Au3Ag in R-3m, neutral Au vacancy (site 1 of 4), 32-atom cell by r2SCAN meta-GGA (remark: doubtful) -> D(E) averaged from about 0.4 eV below to about 0.4 eV above E_F 0.334 states/eV per atom
rhombohedral TaMnB4 in R3m, neutral vacant B site (site 2 of 4), 24-atom supercell at +1% (0001) epitaxial strain by DFT (PBEsol) -> D(E) averaged from about 0.4 eV below to about 0.4 eV above E_F 0.448 states/eV per atom, spin polarization around the Fermi energy 17.47 %, net spin magnetization integrated over the cell 4.475 μB, maximum site-projected spin moment 1.359 μB
HfZrTiN3 in Imm2 by r2SCAN meta-GGA -> D(E) averaged from about 0.4 eV below to about 0.4 eV above E_F 0.369 states/eV per atom
monoclinic Mg3Al4 in C2/m by optB86b-vdW -> D(E) averaged from about 0.4 eV below to about 0.4 eV above E_F 0.389 states/eV per atom
Si4C3Ge in Amm2, Sn substituting for Ge, 1 in 4 by rev-vdW-DF2 -> D(E) averaged from about 0.4 eV below to about 0.4 eV above E_F 0.106 states/eV per atom
orthorhombic CoNi3Si8 in Pmmm, neutral C interstitial defect, 24 atoms per supercell by SCAN -> D(E) averaged from about 0.4 eV below to about 0.4 eV above E_F 0.208 states/eV per atom
monoclinic barium diazenide (BaN2) in C2/c, Zr-on-Ba substitution, doped with 25% zirconium by r2SCAN meta-GGA -> D(E) averaged from about 0.4 eV below to about 0.4 eV above E_F 0.471 states/eV per atom
cubic W5Au3 in Im-3m by r2SCAN meta-GGA -> D(E) averaged from about 0.4 eV below to about 0.4 eV above E_F 0.947 states/eV per atom
GeSi4C in P3m1, neutral Si-on-C antisite, 24-atom cell by DFT (PBE) -> D(E) averaged from about 0.4 eV below to about 0.4 eV above E_F 0.102 states/eV per atom
Hf4CN3 in Pm-3m by DFT (PBEsol) -> D(E) averaged from about 0.4 eV below to about 0.4 eV above E_F 0.276 states/eV per atom
rhombohedral Si2CGe in R3m, P-on-Ge substitution, doped with 25% phosphorus by DFT (PBE) -> D(E) averaged from about 0.4 eV below to about 0.4 eV above E_F 0.206 states/eV per atom
rhombohedral SnGe2Si2 in R3m by r2SCAN meta-GGA -> D(E) averaged from about 0.4 eV below to about 0.4 eV above E_F 0.050 states/eV per atom
trigonal ZrSeTe in P-3m1 by DFT (PBEsol) -> D(E) averaged from about 0.4 eV below to about 0.4 eV above E_F 0.268 states/eV per atom
monoclinic Pt3PdGe2Si2 in Pm, As-on-Si substitution (next to 1 Pd and 5 Pt), doped with 25% arsenic by rev-vdW-DF2 -> D(E) averaged from about 0.4 eV below to about 0.4 eV above E_F 0.299 states/eV per atom
HfTiSe2Te2 in P3m1 by DFT-LDA (remark: doubtful) -> D(E) averaged from about 0.4 eV below to about 0.4 eV above E_F 0.314 states/eV per atom
trigonal MoAlSi in P3212, Zn-on-Al substitution, 1 out of 9 by DFT (PBEsol) -> D(E) averaged from about 0.4 eV below to about 0.4 eV above E_F 0.430 states/eV per atom
monoclinic Pt4GeSi3 in P21/m, Ag-on-Pt substitution (next to 2 Ge, 4 Pt and 4 Si), doped with 6.25% silver by r2SCAN meta-GGA -> D(E) averaged from about 0.4 eV below to about 0.4 eV above E_F 0.264 states/eV per atom
cubic Na3AgIn2 in Fd-3m, Zn-on-Ag substitution, 1 out of 4 by DFT (PBEsol) -> D(E) averaged from about 0.4 eV below to about 0.4 eV above E_F 0.347 states/eV per atom
orthorhombic Mo3Al in Immm by r2SCAN meta-GGA -> D(E) averaged from about 0.4 eV below to about 0.4 eV above E_F 0.671 states/eV per atom
hexagonal TiNbAlC in P-6m2, N-on-C substitution, doped with 12.5% nitrogen by DFT (PBE) -> D(E) averaged from about 0.4 eV below to about 0.4 eV above E_F 0.374 states/eV per atom
1T-hafnium(IV) telluride, Lu-on-Hf substitution, doped with 11.1% lutetium by PBE+D3(BJ) -> D(E) averaged from about 0.4 eV below to about 0.4 eV above E_F 0.253 states/eV per atom
TaSnS4 in P2/m, neutral S vacancy (next to 2 Sn and 1 Ta), 24-atom cell by PBE+D3(BJ) -> D(E) averaged from about 0.4 eV below to about 0.4 eV above E_F 0.267 states/eV per atom
Cu2NI in I-4m2, neutral Cu vacancy, 36-atom cell by DFT-LDA -> D(E) averaged from about 0.4 eV below to about 0.4 eV above E_F 0.623 states/eV per atom
HfZrN2 in R-3m by DFT-LDA -> D(E) averaged from about 0.4 eV below to about 0.4 eV above E_F 0.319 states/eV per atom
orthorhombic ZnBi in Pbca by revPBE+D3(BJ) -> D(E) averaged from about 0.4 eV below to about 0.4 eV above E_F 0.135 states/eV per atom
hexagonal Mg5In in P-62m, neutral interstitial In, 36 atoms per supercell by DFT (PBEsol) -> D(E) averaged from about 0.4 eV below to about 0.4 eV above E_F 0.393 states/eV per atom
tetragonal ruthenia (RuO2) in P42/mnm, P-on-O substitution, 1 out of 16 by r2SCAN meta-GGA -> D(E) averaged from about 0.4 eV below to about 0.4 eV above E_F 0.592 states/eV per atom
Si4Ge3C in P-43m, Al substituting for Si, 1 in 16 by DFT-LDA (remark: doubtful) -> D(E) averaged from about 0.4 eV below to about 0.4 eV above E_F 0.161 states/eV per atom
cubic LiRuIn2 in Fm-3m by DFT (PBE) -> D(E) averaged from about 0.4 eV below to about 0.4 eV above E_F 0.502 states/eV per atom
sudburyite (PdSb) in P63/mmc, neutral Pd vacancy, 32-atom cell by DFT (PBEsol) -> D(E) averaged from about 0.4 eV below to about 0.4 eV above E_F 0.464 states/eV per atom
orthorhombic Mo3ReS8 in Pmm2, As-on-S substitution (site 4 of 4), 1 out of 16 by GFN1-xTB (tight binding) (remark: doubtful: it relaxed to a cell whose proportions differ from the given one's by over 8%) -> D(E) averaged from about 0.4 eV below to about 0.4 eV above E_F 0.344 states/eV per atom
D023 zirconium trialuminide in I4/mmm, Hg-on-Al substitution (site 3 of 3), doped with 16.7% mercury by r2SCAN meta-GGA -> D(E) averaged from about 0.4 eV below to about 0.4 eV above E_F 0.306 states/eV per atom